Relaxed structures from a DFT study of interstitial O near the interface of SiO2 on Si0.75Ge0.25(001) strained to Si

They can include metastable forms and reference structures, such as a clean host or a free molecule. Learned potentials proposed many of the starting structures, and made any amorphous part.

A periodic cell (Ge20H6O70Si113, charge +2), relaxed in r2SCAN:
209
Lattice="10.8886 0 0 0 10.8886 0 0.5327 0.1803 30.2467" pbc="T T T"
O 2.821 8.193 0.171
O 8.341 2.706 0.257
Si 1.663 7.1 0.59
Si 3.937 9.32 0.629
Si 1.28 1.235 0.694
Si 7.253 1.569 0.746
Si 4.392 4.111 0.653
Si 7.448 7.352 0.736
Si 9.133 9.081 0.724
Si 9.467 3.763 0.836
Si 2.808 5.412 1.861
Si 5.587 8.188 1.929
Si 2.831 0.03 1.981
Si 8.326 5.51 1.958
Si 0.092 8.199 1.961
Si 5.684 2.759 2.057
Si 8.294 10.836 2.077
Si 0.069 2.581 2.172
Si 4.206 6.77 3.24
Si 4.224 1.39 3.314
Si 1.504 4.056 3.305
Si 1.472 9.541 3.326
Si 7.006 4.14 3.376
Si 9.706 6.794 3.355
Si 6.857 9.539 3.382
Si 9.615 1.263 3.49
Si 2.883 2.748 4.702
Ge 0.144 5.398 4.746
Ge 5.539 5.441 4.726
Si 2.874 8.159 4.651
Si 8.305 8.177 4.691
Si 8.316 2.742 4.767
Ge 0.124 10.807 4.829
Ge 5.518 10.896 4.777
Ge 1.523 1.379 6.118
Si 4.202 4.068 6.126
Ge 1.54 6.814 6.108
Ge 6.952 6.829 6.106
Si 4.168 9.484 6.116
Ge 6.939 1.393 6.152
Si 9.669 4.047 6.151
Si 9.617 9.463 6.165
Si 0.134 2.713 7.536
Si 5.555 2.745 7.53
Si 2.881 5.432 7.523
Si 8.305 5.422 7.487
Si 11.014 8.14 7.515
Si 5.561 8.174 7.507
Si 2.851 10.858 7.504
Si 8.301 10.871 7.529
Si 4.19 1.358 8.831
Si 9.649 6.778 8.84
Si 9.654 1.351 8.881
Si 1.528 4.048 8.859
Si 6.955 4.082 8.857
Si 4.223 6.812 8.878
Si 1.498 9.499 8.853
Si 6.936 9.509 8.864
Si 2.889 2.708 10.242
Si 8.304 2.741 10.241
Ge 11.007 5.396 10.221
Si 8.316 8.148 10.209
Si 2.878 8.188 10.245
Ge 5.523 10.874 10.229
Ge 5.582 5.42 10.277
Ge 11.021 10.85 10.268
Ge 6.896 1.392 11.61
Si 9.676 4.041 11.639
Ge 1.531 6.772 11.597
Si 9.65 9.453 11.616
Ge 1.561 1.339 11.66
Si 4.227 4.023 11.657
Ge 6.978 6.826 11.668
Si 4.181 9.545 11.67
Si 8.254 10.842 12.889
Si 11.047 2.7 13.001
Si 2.874 5.384 12.991
Si 8.355 5.416 13.025
Si 11.034 8.111 12.984
Si 5.563 8.214 13.008
Si 5.528 2.693 13.112
Si 2.88 10.881 13.141
Si 9.63 1.268 14.188
Si 7.024 4.019 14.347
Si 4.194 6.823 14.293
Si 6.922 9.597 14.348
Si 1.547 4.021 14.369
Si 9.735 6.757 14.38
Si 1.491 9.419 14.381
Si 4.183 1.376 14.595
Si 8.416 2.643 15.635
Ge 5.676 5.504 15.629
Si 8.46 8.306 15.594
Si 10.912 10.774 15.571
Ge 11.104 5.396 15.771
Si 2.888 8.123 15.778
Si 2.967 2.937 15.943
Ge 5.639 10.914 15.937
O 1.022 0.95 16.311
Ge 6.555 7.473 16.552
Si 10.028 3.669 16.975
Si 7.325 1.25 17.144
Si 4.128 4.566 17.077
Si 1.769 6.567 17.129
Si 9.422 9.83 17.085
Si 4.307 9.359 17.204
Si 0.747 2.041 17.488
O 2.26 2.654 17.457
O 3.002 5.615 17.65
O 8.352 10.948 17.642
H 3.367 10.25 17.984
O 4.921 3.941 18.337
H 9.475 4.11 18.272
O 6.918 2.208 18.406
O 0.945 7.113 18.42
O 10.026 9.06 18.382
O 6.835 7.407 18.722
O 11.125 1.235 18.789
Si 5.512 8.43 19.024
Si 6.287 3.542 19.088
O 7.314 4.816 19.051
O 9.309 6.629 19.126
Si 10.526 7.721 19.147
Si 7.789 6.28 19.553
O 6.037 9.799 19.726
O 4.673 7.553 20.088
Si 10.902 1.264 20.398
O 5.888 3.204 20.599
O 10.962 8.145 20.637
O 9.32 1.241 20.81
O 0.71 2.626 20.884
O 4.673 0.878 21.012
O 0.66 10.777 20.981
O 7.64 6.434 21.139
O 3.29 3.081 21.196
Si 5.639 10.488 21.158
Si 4.738 2.442 21.453
Si 10.876 9.437 21.616
O 1.572 5.011 21.688
Si 4.496 7.779 21.695
O 7.015 0.136 21.783
Si 1.809 3.387 21.791
Si 8.603 0.307 21.943
O 9.297 9.734 21.86
O 2.97 7.374 21.996
O 4.872 9.332 22.009
O 5.491 6.817 22.521
Si 6.982 6.203 22.612
Si 2.262 6.087 22.685
O 5.211 2.604 22.99
O 6.977 4.628 22.984
O 0.723 9.116 23
O 1.586 2.797 23.273
O 8.844 0.962 23.391
O 3.434 5.246 23.418
O 7.784 7.039 23.725
O 1.23 6.653 23.785
Si 6.196 3.522 23.89
H 2.024 3.192 24.035
Si 0.663 8.099 24.251
O 7.191 2.542 24.695
O 10.045 7.874 24.723
Si 8.084 1.193 24.793
O 5.319 4.351 24.968
Si 3.896 5.103 24.951
Si 8.619 7.267 25.088
O 7.174 10.772 25.153
O 1.5 8.728 25.459
O 2.73 4.157 25.568
O 4 6.551 25.644
O 8.755 5.824 25.827
O 9.243 1.421 25.891
O 5.411 8.819 25.953
O 7.927 8.36 26.062
Si 6.847 9.557 26.185
H 2.906 10.689 26.215
O 0.713 2.672 26.41
Si 4.519 7.672 26.694
Si 2.191 9.502 26.693
Si 1.981 3.559 26.862
Si 10.127 2.239 26.952
O 9.358 3.624 27.315
Si 8.948 5.194 27.302
O 3.248 8.435 27.347
O 3.046 2.629 27.642
O 5.201 4.199 27.695
O 6.869 10.219 27.667
O 1.567 4.816 27.781
O 5.39 6.873 27.817
O 1.072 9.974 27.772
O 5.332 1.495 27.988
O 10.12 6.058 28.047
O 7.556 5.341 28.097
O 10.361 1.22 28.201
Si 4.507 2.85 28.281
Si 5.979 5.469 28.362
Si 6.114 0.278 28.722
Si 0.568 5.548 28.805
Si 11.018 10.757 28.817
O 9.898 9.726 29.4
O 1.394 6.746 29.51
H 7.694 7.306 29.551
O 5.07 10.247 29.557
O 7.202 0.968 29.696
H 2.313 2.338 29.924
O 4.378 3.125 29.88
O 10.977 4.453 29.891
O 5.742 5.381 29.976
O 0.954 0.262 30.157

A periodic cell (Ge20H6O70Si113), relaxed in r2SCAN:
209
Lattice="10.8886 0 0 0 10.8886 0 0.5327 0.1803 30.2467" pbc="T T T"
O 2.811 8.228 0.162
O 8.31 2.743 0.254
Si 4.374 4.092 0.643
Si 1.668 7.126 0.61
Si 3.933 9.347 0.637
Si 1.263 1.267 0.688
Si 9.134 9.084 0.744
Si 7.246 1.583 0.759
Si 7.428 7.387 0.755
Si 9.42 3.794 0.884
Si 2.801 5.425 1.837
Si 5.567 8.223 1.937
Si 2.818 0.068 1.965
Si 5.657 2.761 2.05
Si 8.285 5.544 1.975
Si 0.082 8.209 1.968
Si 8.289 10.859 2.066
Si 0.037 2.601 2.172
Si 4.178 6.798 3.239
Si 4.19 1.424 3.326
Si 1.475 4.092 3.297
Si 1.443 9.585 3.324
Si 6.955 4.173 3.381
Si 9.671 6.829 3.369
Si 6.835 9.585 3.382
Si 9.589 1.288 3.504
Si 2.842 8.2 4.62
Si 2.848 2.796 4.69
Si 8.282 2.783 4.743
Ge 0.113 5.434 4.735
Ge 5.497 5.478 4.722
Si 8.27 8.227 4.684
Ge 5.49 0.049 4.768
Ge 0.098 10.845 4.825
Ge 1.48 1.44 6.116
Ge 6.897 1.455 6.144
Si 4.15 4.123 6.132
Si 9.621 4.096 6.139
Ge 1.498 6.875 6.093
Ge 6.898 6.891 6.1
Si 4.121 9.533 6.096
Si 9.571 9.518 6.167
Si 8.255 0.049 7.512
Si 5.513 2.807 7.511
Si 10.973 2.772 7.515
Si 2.827 5.498 7.506
Si 8.257 5.485 7.455
Si 5.501 8.24 7.488
Si 10.967 8.196 7.493
Si 2.811 10.914 7.472
Si 4.14 1.422 8.806
Si 1.462 4.125 8.845
Si 6.903 4.164 8.84
Si 9.592 6.839 8.818
Si 1.441 9.573 8.829
Si 6.866 9.592 8.845
Si 9.593 1.431 8.876
Si 4.152 6.893 8.87
Ge 5.471 0.078 10.214
Si 2.835 2.78 10.192
Si 8.254 2.84 10.223
Ge 5.526 5.512 10.239
Ge 10.931 5.457 10.203
Si 8.251 8.223 10.155
Si 2.792 8.266 10.23
Ge 10.971 10.927 10.233
Ge 1.49 1.446 11.63
Ge 6.823 1.529 11.598
Si 4.154 4.12 11.597
Ge 1.406 6.867 11.593
Ge 6.92 6.922 11.639
Si 9.562 9.545 11.556
Si 4.103 9.64 11.634
Si 9.607 4.131 11.664
Si 8.21 0.077 12.816
Si 2.785 5.457 12.918
Si 5.499 8.326 12.948
Si 10.999 2.788 13.009
Si 8.279 5.522 13.028
Si 10.862 8.186 12.965
Si 2.803 0.098 13.093
Si 5.464 2.861 13.084
Si 9.571 1.342 14.185
Si 4.12 6.889 14.168
Si 6.861 9.756 14.244
Si 1.353 9.518 14.269
Si 1.484 4.146 14.379
Si 6.929 4.198 14.402
Si 4.102 1.539 14.515
Si 9.548 6.897 14.46
Si 8.358 2.745 15.601
Ge 5.579 5.739 15.64
Si 2.765 8.196 15.56
Si 8.145 8.419 15.646
Si 10.817 10.795 15.574
Ge 5.602 0.235 15.798
Ge 11.021 5.518 15.784
Si 2.947 3.062 15.944
O 0.973 0.94 16.305
Si 4.426 9.304 16.716
Ge 6.241 7.711 16.842
Si 10.006 3.709 16.943
Si 7.306 1.343 17.126
Si 4.143 4.684 17.083
Si 1.776 6.683 17.063
Si 9.304 9.819 17.088
Si 0.722 2.064 17.447
O 2.229 2.683 17.428
O 8.324 0.15 17.642
O 2.965 5.701 17.623
H 3.935 9.57 18.094
H 9.443 4.079 18.256
O 6.904 2.314 18.387
O 4.997 4.149 18.363
O 1.05 7.353 18.354
O 9.837 8.957 18.385
O 11.143 1.259 18.773
Si 6.323 3.642 19.133
Si 6.19 8.112 19.116
Si 10.6 7.742 19.162
O 7.413 4.864 19.254
O 9.676 6.4 19.341
O 6.126 9.72 19.474
O 4.881 7.431 19.823
O 7.477 7.517 19.893
Si 8.219 6.084 19.997
Si 10.943 1.305 20.375
O 5.871 3.183 20.608
O 11.073 8.262 20.618
O 9.368 1.263 20.79
O 4.763 0.749 20.862
O 0.73 2.678 20.852
Si 5.757 10.361 20.929
O 0.743 10.864 21.016
O 3.317 2.89 21.245
Si 4.792 2.282 21.416
Si 4.739 7.595 21.435
O 1.734 4.98 21.619
O 8.278 5.779 21.584
Si 10.979 9.51 21.636
O 7.096 10.94 21.599
Si 1.859 3.354 21.779
O 3.21 7.26 21.818
O 5.102 9.145 21.802
Si 8.637 0.322 21.902
O 9.41 9.791 21.933
O 5.761 6.568 22.153
Si 2.439 6.068 22.583
Si 7.132 5.932 22.729
O 5.275 2.336 22.963
O 0.822 9.151 23.023
O 8.742 1.042 23.339
O 1.548 2.833 23.273
O 6.895 4.44 23.285
O 3.566 5.229 23.391
O 1.401 6.683 23.65
O 7.616 6.928 23.904
Si 6.079 3.263 24.019
H 1.854 3.309 24.052
Si 0.691 8.034 24.183
O 10.043 7.695 24.491
Si 8.104 1.106 24.814
O 7.058 2.333 24.896
Si 3.86 5.021 24.954
O 5.058 3.96 25.058
Si 8.663 7.164 25.105
O 7.343 10.597 25.149
O 2.518 4.326 25.545
O 1.376 8.578 25.526
O 4.179 6.447 25.629
O 9.321 1.395 25.835
O 8.855 5.723 25.829
O 5.549 8.72 25.976
H 2.86 10.555 26.085
O 8.098 8.272 26.154
Si 6.981 9.45 26.237
O 0.739 2.655 26.452
Si 4.613 7.595 26.688
Si 2.182 9.392 26.666
Si 1.995 3.571 26.874
Si 10.154 2.187 26.958
Si 9.021 5.139 27.324
O 3.298 8.351 27.259
O 9.367 3.553 27.356
O 3.176 2.655 27.47
O 5.361 4.168 27.697
O 6.936 10.186 27.683
O 1.145 9.916 27.801
O 1.65 4.724 27.938
O 5.441 6.838 27.862
O 5.377 1.461 27.969
O 10.22 6.012 27.997
O 7.652 5.37 28.135
O 10.378 1.135 28.17
Si 4.586 2.844 28.231
Si 6.071 5.448 28.406
Si 6.154 0.254 28.726
Si 11.056 10.699 28.826
Si 0.614 5.538 28.861
O 9.933 9.678 29.401
O 1.414 6.777 29.51
O 5.093 10.231 29.542
H 7.677 7.354 29.565
O 7.225 0.967 29.694
O 4.361 3.142 29.814
H 2.268 2.36 29.887
O 10.945 4.508 29.957
O 5.797 5.346 30.003
O 0.971 0.259 30.153

A periodic cell (Ge20H6O70Si113, charge -1, net moment 1 μB), relaxed in r2SCAN:
209
Lattice="10.8886 0 0 0 10.8886 0 0.5327 0.1803 30.2467" pbc="T T T"
O 2.819 8.217 0.156
O 8.321 2.734 0.257
Si 4.382 4.101 0.645
Si 1.67 7.119 0.609
Si 3.937 9.338 0.637
Si 1.268 1.269 0.692
Si 9.143 9.089 0.747
Si 7.25 1.582 0.766
Si 7.443 7.383 0.76
Si 9.432 3.788 0.882
Si 2.808 5.423 1.845
Si 5.577 8.217 1.939
Si 2.822 0.058 1.966
Si 8.302 5.537 1.978
Si 0.094 8.208 1.97
Si 5.668 2.765 2.053
Si 8.294 10.856 2.075
Si 0.047 2.599 2.179
Si 4.194 6.791 3.247
Si 4.204 1.414 3.326
Si 1.49 4.083 3.308
Si 1.46 9.573 3.334
Si 6.975 4.163 3.388
Si 9.691 6.819 3.373
Si 6.848 9.572 3.392
Si 9.603 1.28 3.512
Si 2.862 8.19 4.636
Si 2.867 2.782 4.697
Ge 0.131 5.425 4.748
Ge 5.518 5.466 4.728
Si 8.291 8.213 4.692
Ge 5.505 0.038 4.778
Si 8.299 2.771 4.758
Ge 0.115 10.835 4.832
Ge 1.504 1.423 6.126
Si 4.175 4.105 6.139
Ge 1.523 6.859 6.11
Ge 6.929 6.868 6.109
Si 4.145 9.519 6.118
Ge 6.919 1.437 6.159
Si 9.644 4.08 6.155
Si 9.596 9.501 6.176
Si 5.536 2.79 7.525
Si 11 2.754 7.529
Si 2.857 5.477 7.519
Si 8.282 5.464 7.478
Si 5.537 8.216 7.498
Si 10.992 8.181 7.509
Si 2.831 10.901 7.494
Si 8.283 10.917 7.525
Si 4.165 1.41 8.829
Si 9.622 6.822 8.838
Si 9.627 1.407 8.891
Si 1.494 4.102 8.862
Si 6.932 4.133 8.863
Si 4.196 6.863 8.879
Si 1.466 9.552 8.853
Si 6.904 9.561 8.86
Si 2.864 2.767 10.229
Si 8.284 2.801 10.244
Ge 10.969 5.44 10.217
Si 2.845 8.243 10.231
Si 8.289 8.202 10.189
Ge 5.501 10.933 10.215
Ge 5.558 5.478 10.269
Ge 10.993 10.904 10.265
Ge 6.86 1.463 11.611
Ge 1.48 6.839 11.588
Si 9.6 9.518 11.609
Ge 1.528 1.412 11.661
Si 4.191 4.093 11.65
Si 9.642 4.106 11.668
Ge 6.954 6.892 11.665
Si 4.143 9.616 11.652
Si 8.206 10.901 12.887
Si 11.028 2.764 13.018
Si 2.838 5.464 12.972
Si 8.322 5.489 13.043
Si 10.976 8.171 12.964
Si 5.533 8.302 12.97
Si 5.497 2.771 13.096
Si 2.85 10.95 13.129
Si 9.587 1.325 14.191
Si 4.151 6.931 14.239
Si 1.441 9.479 14.342
Si 6.863 9.672 14.346
Si 1.531 4.11 14.385
Si 6.942 4.131 14.367
Si 9.661 6.879 14.409
Si 4.167 1.448 14.583
Si 8.369 2.722 15.614
Ge 5.639 5.698 15.574
Si 8.283 8.35 15.621
Si 10.861 10.8 15.565
Si 2.884 8.237 15.726
Ge 11.071 5.495 15.773
Ge 5.589 10.974 15.947
Si 2.989 3.021 15.954
O 0.981 0.996 16.273
Si 10.003 3.731 16.948
Si 4.188 4.67 17.044
Ge 6.981 7.024 17.008
Si 7.314 1.318 17.145
Si 1.804 6.656 17.083
Si 9.36 9.828 17.072
Si 4.319 9.374 17.199
Si 0.73 2.09 17.444
O 2.243 2.694 17.439
O 8.366 0.14 17.635
O 2.997 5.66 17.607
H 3.381 10.213 18.021
H 9.438 4.144 18.25
O 5.036 4.13 18.325
O 6.956 2.315 18.408
O 1.028 7.247 18.388
O 9.94 9.023 18.381
O 11.157 1.261 18.761
Si 5.924 8.212 18.841
Si 6.341 3.64 19.139
Si 10.598 7.757 19.163
O 7.394 4.871 19.336
O 9.548 6.528 19.338
O 6.036 9.805 19.394
O 4.706 7.482 19.715
O 7.208 7.606 19.804
Si 8.062 6.247 19.952
Si 10.924 1.308 20.356
O 5.835 3.171 20.595
O 11.101 8.265 20.619
O 9.344 1.254 20.755
O 4.712 0.759 20.886
O 0.687 2.687 20.851
Si 5.714 10.371 20.873
O 0.726 10.879 21.022
O 3.278 2.909 21.246
Si 4.671 7.62 21.326
Si 4.752 2.293 21.409
O 1.692 4.995 21.602
O 8.21 5.998 21.557
Si 10.964 9.517 21.622
O 7.062 10.935 21.557
O 5.059 9.152 21.737
Si 1.818 3.371 21.767
O 3.151 7.288 21.787
Si 8.604 0.307 21.853
O 9.386 9.781 21.891
O 5.663 6.584 22.088
Si 2.399 6.094 22.552
Si 7.051 6.009 22.678
O 5.236 2.376 22.961
O 0.78 9.176 23.035
O 6.88 4.482 23.186
O 8.716 1.018 23.301
O 1.504 2.863 23.269
O 3.52 5.253 23.373
O 1.357 6.693 23.632
O 7.481 6.949 23.931
H 1.857 3.329 24.034
Si 6.081 3.321 23.961
Si 0.623 8.03 24.159
O 9.963 7.687 24.411
Si 8.086 1.138 24.772
O 7.076 2.396 24.835
Si 3.855 5.054 24.924
O 5.095 4.042 25.023
Si 8.593 7.184 25.07
O 7.297 10.653 25.153
O 2.545 4.316 25.541
O 1.265 8.537 25.545
O 4.146 6.485 25.606
O 9.31 1.421 25.794
O 8.824 5.758 25.819
O 5.521 8.758 25.986
H 2.774 10.528 25.988
O 8.076 8.313 26.127
Si 6.958 9.488 26.226
O 0.729 2.67 26.445
Si 2.117 9.383 26.627
Si 4.581 7.622 26.672
Si 10.134 2.204 26.928
Si 1.991 3.58 26.864
O 3.256 8.371 27.231
O 9.347 3.572 27.326
Si 8.996 5.159 27.305
O 3.154 2.656 27.491
O 5.33 4.178 27.689
O 6.934 10.203 27.684
O 5.402 6.85 27.847
O 1.123 9.942 27.784
O 1.636 4.747 27.911
O 5.366 1.468 27.974
O 10.196 6.016 28.001
O 10.344 1.147 28.142
O 7.622 5.384 28.114
Si 4.572 2.849 28.236
Si 6.042 5.462 28.388
Si 6.149 0.262 28.729
Si 11.036 10.724 28.81
Si 0.6 5.54 28.851
O 9.928 9.695 29.404
O 1.402 6.772 29.515
O 5.093 10.231 29.543
H 7.694 7.346 29.569
O 7.218 0.974 29.7
O 4.369 3.145 29.822
H 2.291 2.374 29.911
O 10.948 4.493 29.941
O 5.783 5.36 29.99
O 0.96 0.293 30.128

A periodic cell (Ge20H6O70Si113, charge +1, net moment 1 μB), relaxed in r2SCAN:
209
Lattice="10.8886 0 0 0 10.8886 0 0.5327 0.1803 30.2467" pbc="T T T"
O 2.826 8.216 0.173
O 8.329 2.727 0.266
Si 4.389 4.076 0.63
Si 1.681 7.112 0.602
Si 3.951 9.334 0.631
Si 1.275 1.246 0.676
Si 7.44 7.367 0.749
Si 9.145 9.067 0.734
Si 7.262 1.567 0.753
Si 9.44 3.781 0.883
Si 2.818 5.409 1.84
Si 5.583 8.206 1.939
Si 2.832 0.054 1.966
Si 8.296 5.528 1.98
Si 0.093 8.196 1.97
Si 5.668 2.746 2.05
Si 8.306 10.841 2.07
Si 0.063 2.586 2.171
Si 4.192 6.785 3.233
Si 4.204 1.409 3.322
Si 1.492 4.079 3.295
Si 1.457 9.57 3.317
Si 6.965 4.157 3.376
Si 9.684 6.815 3.368
Si 6.85 9.569 3.381
Si 9.607 1.277 3.495
Si 2.856 8.184 4.629
Si 2.863 2.779 4.698
Ge 0.129 5.419 4.74
Ge 5.512 5.466 4.728
Si 8.285 8.211 4.695
Ge 5.505 0.034 4.773
Si 8.295 2.767 4.751
Ge 0.113 10.828 4.83
Ge 1.492 1.423 6.117
Ge 6.911 1.437 6.146
Si 4.166 4.11 6.131
Si 9.636 4.082 6.139
Ge 1.511 6.858 6.096
Ge 6.911 6.875 6.104
Si 4.137 9.52 6.097
Si 9.587 9.505 6.169
Si 5.528 2.793 7.522
Si 10.986 2.757 7.527
Si 2.842 5.481 7.519
Si 8.272 5.468 7.468
Si 5.513 8.226 7.501
Si 10.984 8.181 7.506
Si 2.827 10.896 7.485
Si 8.27 10.922 7.527
Si 4.153 1.41 8.811
Si 6.917 4.15 8.847
Si 9.604 6.827 8.824
Si 1.455 9.559 8.838
Si 9.606 1.418 8.884
Si 1.476 4.109 8.852
Si 4.164 6.879 8.877
Si 6.879 9.577 8.853
Ge 5.484 0.065 10.23
Si 2.848 2.765 10.211
Si 8.266 2.825 10.242
Ge 10.946 5.445 10.219
Si 8.262 8.207 10.172
Ge 5.54 5.499 10.256
Si 2.805 8.25 10.25
Ge 10.986 10.913 10.25
Ge 1.502 1.432 11.644
Ge 6.833 1.518 11.612
Si 4.168 4.107 11.609
Ge 1.418 6.852 11.608
Si 9.575 9.53 11.568
Si 4.115 9.628 11.646
Si 9.62 4.119 11.676
Ge 6.932 6.908 11.655
Si 8.221 10.951 12.832
Si 2.797 5.442 12.938
Si 11.012 2.775 13.028
Si 8.293 5.508 13.048
Si 10.874 8.172 12.984
Si 5.512 8.314 12.968
Si 2.816 0.083 13.113
Si 5.476 2.849 13.105
Si 9.58 1.33 14.198
Si 4.132 6.876 14.184
Si 1.366 9.504 14.284
Si 6.874 9.743 14.262
Si 1.497 4.132 14.397
Si 6.941 4.186 14.421
Si 4.114 1.526 14.531
Si 9.56 6.884 14.479
Si 8.372 2.732 15.619
Si 2.777 8.182 15.578
Si 10.828 10.784 15.59
Ge 5.59 5.729 15.659
Si 8.159 8.408 15.664
Ge 5.616 0.222 15.817
Ge 11.034 5.504 15.804
Si 2.961 3.048 15.967
O 0.983 0.941 16.302
Si 4.438 9.291 16.733
Ge 6.255 7.7 16.861
Si 10.019 3.697 16.964
Si 7.32 1.332 17.147
Si 4.157 4.671 17.105
Si 1.789 6.672 17.085
Si 9.319 9.806 17.111
O 2.241 2.668 17.444
Si 0.734 2.048 17.464
O 2.979 5.689 17.636
O 8.337 0.136 17.655
H 3.943 9.56 18.108
H 9.449 4.072 18.272
O 6.918 2.304 18.4
O 5.014 4.136 18.377
O 1.063 7.343 18.37
O 9.852 8.942 18.399
O 11.151 1.228 18.776
Si 6.207 8.1 19.137
Si 6.34 3.631 19.154
Si 10.614 7.729 19.185
O 7.43 4.853 19.262
O 9.693 6.385 19.356
O 6.14 9.709 19.48
O 4.897 7.417 19.832
O 7.498 7.505 19.901
Si 8.235 6.069 20.013
Si 10.959 1.289 20.383
O 5.889 3.171 20.625
O 11.087 8.252 20.636
O 9.385 1.252 20.799
O 0.752 2.667 20.836
O 4.779 0.738 20.867
Si 5.771 10.35 20.939
O 0.762 10.852 21.027
O 3.334 2.881 21.252
Si 4.806 2.268 21.429
Si 4.75 7.583 21.445
O 1.747 4.969 21.618
O 8.287 5.762 21.597
O 7.113 10.926 21.604
Si 10.997 9.502 21.654
Si 1.872 3.343 21.776
O 3.22 7.249 21.823
O 5.117 9.132 21.808
Si 8.652 0.314 21.912
O 9.429 9.785 21.951
O 5.772 6.553 22.16
Si 2.45 6.055 22.585
Si 7.14 5.916 22.741
O 5.288 2.317 22.976
O 0.841 9.141 23.04
O 8.749 1.04 23.347
O 1.55 2.819 23.267
O 6.902 4.428 23.303
O 3.577 5.214 23.393
O 1.415 6.667 23.657
O 7.623 6.918 23.912
Si 6.087 3.247 24.033
H 1.85 3.297 24.047
Si 0.705 8.017 24.191
O 10.057 7.676 24.497
Si 8.113 1.096 24.822
O 7.066 2.32 24.916
Si 3.869 5.008 24.955
O 5.061 3.941 25.069
Si 8.676 7.149 25.108
O 7.356 10.582 25.153
O 2.523 4.319 25.548
O 1.385 8.552 25.542
O 4.192 6.432 25.636
O 9.33 1.377 25.847
O 8.864 5.706 25.833
O 5.564 8.706 25.979
H 2.87 10.539 26.082
O 8.114 8.255 26.162
Si 6.998 9.433 26.236
O 0.752 2.637 26.457
Si 4.627 7.582 26.689
Si 2.199 9.376 26.667
Si 2.008 3.555 26.871
Si 10.166 2.172 26.961
Si 9.035 5.123 27.324
O 3.317 8.34 27.269
O 9.383 3.538 27.369
O 3.193 2.639 27.466
O 5.381 4.153 27.702
O 6.954 10.166 27.687
O 1.169 9.903 27.813
O 5.457 6.826 27.868
O 5.395 1.448 27.972
O 1.669 4.698 27.951
O 10.236 5.997 27.998
O 7.672 5.358 28.149
O 10.394 1.124 28.181
Si 4.601 2.829 28.223
Si 6.089 5.436 28.403
Si 6.173 0.238 28.719
Si 11.07 10.684 28.823
Si 0.631 5.524 28.855
O 9.944 9.66 29.398
O 1.431 6.764 29.508
O 5.111 10.22 29.546
H 7.685 7.334 29.561
O 7.242 0.948 29.697
O 4.37 3.126 29.813
H 2.279 2.33 29.867
O 10.963 4.509 29.971
O 5.813 5.333 30.006
O 0.969 0.234 30.17
